Calculated properties

When a C atom (in C2H6NSi; bonded to 2 H, N and Si) of the adsorbed product of the step O-SiH(NMe2)2* → O-SiH(NMeCH2)* + HNMe2 (earlier: SiH(NMe2)3 binds at O-H and loses NMe2 as HNMe2) on α-cristobalite SiO2(101) with 4.9 single silanols per nm² (coverage 0.61 per nm²) is calculated with PBEsol ΔSCF on r2SCAN+rVV10 geometries (remark: its lab check passed, but had no case like this; the product may have lower forms), the core-level C 1s binding energy (from the vacuum level of the adsorbate-free surface, calibrated to one measured line) is 290.76 eV.